At the r2SCAN+rVV10 level, the (010) surface of Hg4Se3S (space group Pmn21) (ending in Hg2SeS over Hg2Se2) shows a half the trace of the surface stress tensor (tensile positive) of 0.2 N/m.

According to r2SCAN meta-GGA, the (010) surface of NaLa2IrO6 (space group P21/c) (ending in O over O and La) has a half the trace of the surface stress tensor (tensile positive) of -0.1 N/m.